Computed values

isolated neutral N–I atom pair, lowest electronic state found, classical scattering by the repulsive part of the potential, I striking N at rest, by laboratory energy by scalar-relativistic r²SCAN (remark: not checked against measurements) → Sn at 1006 eV 569 eV Å², Sn at 3018 eV 983 eV Å², Sn at 10060 eV 1560 eV Å², Sn at 30180 eV 2080 eV Å²
baddeleyite (zirconium oxide), Ti-vacancy pair (Ti_Zr–V_Zr), in the lowest form on its migration path by DFT-PBEsol (remark: a rival form or path lies close; not checked against measurements) → relaxation volume at charge -4, Fermi level at the top of the valence band 9.4 Å³, relaxation volume in charge state -4 with the Fermi level at the conduction band minimum 5.5 Å³
amorphous In-Ga-O with In:Ga = 1:1, O atom (neighbours Ga at 1.84 Å (which has 4 O), In at 2.02 Å (4 O), In at 2.25 Å (5 O)), defect-free, quenched sample 4, 1 eV broadening, energy scale calibrated to ZnO's measured peak by r²SCAN with a full core hole (remark: not checked against measurements; a learned potential made the glass) → σ_peak (O K-edge absorption, 1st of 4 peaks) 0.97 Mb, peak absorption cross section at the oxygen K edge (2nd peak out of 4) 0.78 Mb, oxygen K-edge X-ray absorption cross section at peak 3 of 4 0.52 Mb, O K-edge XAS peak cross-section (peak 4 of 4) 0.48 Mb
cross-layer V_Se–V_Se divacancy in free-standing monolayer 1T-PtSe2 by r²SCAN+rVV10 + SOC (remark: such values missed their lab check) → (+1/0) charge transition level above the VBM 0.01 eV, donor ionization energy (+1/0) 1.38 eV, Fermi-level position of the +1/0 charge-state transition, with the vacuum level as zero -5.74 eV, acceptor ionization energy (0/-1) 1.12 eV, (0/-1) charge transition level below the CBM 0.28 eV, Fermi-level position of the 0/-1 charge-state transition, with the vacuum level as zero -4.63 eV